First-principles data

* Ag₂GeSTe₂ (Cmc2₁): GGA-PBEsol bulk modulus 51 GPa
* Br₃PSr₃ (Pm3̄m): GGA-PBEsol bulk modulus 34 GPa
* Br₃ClSe₄V₄ (Cm): rVV10 bulk modulus 33 GPa
* MgRh₂Ta (I4/mmm): GGA-PBEsol bulk modulus 206 GPa
* Al₃MoRh₂ (P4/mmm): GGA-PBEsol bulk modulus 200 GPa
* GaAl3As2Sb2 (P-4m2): PET-MAD-S 1.6 (machine-learned potential) bulk modulus 59 GPa
* O₅RuW (Amm2): GGA-PBEsol bulk modulus 219 GPa
* B2PAs (I-42d): r2SCAN meta-GGA bulk modulus 156 GPa
* AlHf₄ (I4/m): GGA-PBEsol bulk modulus 110 GPa
* LaAu4Sn (P6/mmm): GGA-PBEsol bulk modulus 100 GPa
* AlBGa₃N₅ (R3m): PET-MAD-S 1.6 (machine-learned potential) bulk modulus 210 GPa
* C₆MoNbSi₄ (P3m1): MACE-MPA-0 (machine-learned potential) (remark: doubtful: the cell is unstable against strain in DFT) bulk modulus 178 GPa
* Ac2NTeI (C2/m): PET-MAD-S 1.6 (machine-learned potential) bulk modulus 29 GPa
* AgCuSn (R3̄m): GGA-PBEsol bulk modulus 90 GPa
* Se₄SnZn₂ (I4̄2m): PET-OMat-S (machine-learned potential) bulk modulus 30 GPa
* Al₃Ca₃Ge₂Zn (P6̄2m): GGA-PBEsol bulk modulus 61 GPa
* CdSc₂ (Cmcm): PET-OMat-S (machine-learned potential) bulk modulus 60 GPa
* Fe₆MoSi₄W (I4/mmm): GGA-PBEsol bulk modulus 283 GPa
* CaF₆W (Fm3̄m): PET-MAD-S 1.6 (machine-learned potential) bulk modulus 63 GPa
* Cu₂Ti₃Zn (P4/mmm): PET-OMat-S (machine-learned potential) bulk modulus 116 GPa
* AuPt₇ (Fm3̄m): EAM (force field) bulk modulus 267 GPa
* CoCs₂H₆K (Fm3̄m): DFT-LDA bulk modulus 29 GPa
* BeHg₃Te₄ (I4̄2m): PET-OMAD-S (machine-learned potential) bulk modulus 46 GPa
* TiMoRu2 (Cmcm): GGA-PBEsol bulk modulus 262 GPa
* ordered Cs₀.₇₅Rb₀.₂₅Te (Pm): GGA-PBEsol bulk modulus 14 GPa
* Sr2PdO4 (Cmmm): DFT-LDA bulk modulus 105 GPa
* AlNbNi (F4̄3m): GGA-PBEsol bulk modulus 163 GPa
* BiCsHY (P3m1): GGA-PBEsol bulk modulus 16 GPa
* Al₂S₂Te (C2/m): PET-MAD-S 1.6+D3(BJ) (machine-learned potential) bulk modulus 29 GPa
* AsCuNaO₄ (I4̄): MACE-MPA-0 (machine-learned potential) bulk modulus 41 GPa
* AuGaLaZn₂ (I4̄m2): HSE06 hybrid DFT bulk modulus 79 GPa
* PbZn4SeTe4 (I4/mmm): GGA-PBEsol bulk modulus 59 GPa